Calculated properties

Q: What does DFT (PBEsol) give for AgAlSeTe [C2]?
A: The lattice constant a is 8.646 Å, the lattice constant b is 11.52 Å, the lattice constant c is 6.044 Å, the density is 5.267 g/cm³, the mean distance to the nearest neighbour is 2.527 Å and the mean distance from Al to its 4 nearest neighbours is 2.517 Å.

Q: What does r2SCAN meta-GGA give for Zn substituting for In (site 1 of 3) in In7PAs6 [R3] (1 in 14)?
A: The lattice constant a is 11.28 Å, the lattice constant c is 10.51 Å, the mean distance from the doped site to its 4 nearest neighbours is 2.461 Å and the change in volume per atom is -1.806 %.

Task: estimate the DFT (PBEsol) result for Al2Sc3N5 [Immm].
Answer: lattice constant a 3.034 Å, lattice constant b 4.389 Å, lattice constant c 15.16 Å, density 4.258 g/cm³, mean distance to the nearest neighbour 2.106 Å and mean distance from Al to its 6 nearest neighbours 2.107 Å

When AlF6K2Na (Fm-3m) is measured, a = 8.122 Å (cubic elpasolite) and the density is 2.99 g/cm³ (elpasolite, given as specific gravity).
Q: What does r2SCAN meta-GGA give for elpasolite (AlF6K2Na)?
A: The lattice constant a is 8.084 Å, the density is 3.045 g/cm³, the mean distance to the nearest neighbour is 2.065 Å and the shortest distance between two atoms is 1.812 Å.

Measurements on Co (α, hexagonal, P63/mmc) find a density of 8.9 g/cm³.
Task: estimate the DFT (PBEsol) result for dhcp Co [P63/mmc].
Answer: lattice constant a 2.451 Å, lattice constant c 7.950 Å, density 9.461 g/cm³, mean distance to the nearest neighbour 2.440 Å and shortest distance between two atoms 2.440 Å

Q: What does DFT (PBEsol) give for an As_S center (site 2 of 5) in ordered HgS0.625Se0.375 [P3m1] (20% As-doped)?
A: The lattice constant a is 4.216 Å, the lattice constant c is 28.00 Å, the mean distance from the doped site to its 4 nearest neighbours is 2.593 Å and the change in volume per atom is 0.818 %.

In experiments on Gd2O3 (phase not stated), the density is 7.41 g/cm³ (theoretical (fully dense)).
Task: estimate the DFT (PBEsol) result for hexagonal Gd2O3.
Answer: lattice constant a 3.702 Å, lattice constant c 5.835 Å, density 8.691 g/cm³, mean distance to the nearest neighbour 2.297 Å and shortest distance between two atoms 2.227 Å

Task: estimate the DFT (PBEsol) result for CSi5 [P3m1].
Answer: lattice constant a 3.574 Å and lattice constant c 9.012 Å

Q: What does r2SCAN meta-GGA give for a B_C center (next to 1 Si) in C3PbSi2 [P63mc] (substitution level 1/18)?
A: The lattice constant a is 3.277 Å, the lattice constant c is 16.56 Å, the mean distance from the doped site to its nearest neighbour is 1.933 Å and the change in volume per atom is 0.574 %.

Q: What does DFT (PBE) give for ordered Ta0.5Nb0.5As0.5P0.5 [Pmm2]?
A: The lattice constant a is 3.396 Å, the lattice constant b is 3.409 Å and the lattice constant c is 11.60 Å.

Task: estimate the PBE+D3(BJ) result for Sb substituting for Se in In2TeSe [R3m] (1 in 7).
Answer: lattice constant a 4.218 Å, lattice constant c 25.34 Å, mean distance from the doped site to its 3 nearest neighbours 2.824 Å and change in volume per atom 0.647 %

Task: estimate the DFT (PBEsol) result for Cr substituting for Mn in rutile MnF2 [P42/mnm] (1 in 8).
Answer: lattice constant a 4.824 Å, lattice constant c 3.302 Å, mean distance from the doped site to its 6 nearest neighbours 2.111 Å and change in volume per atom -0.423 %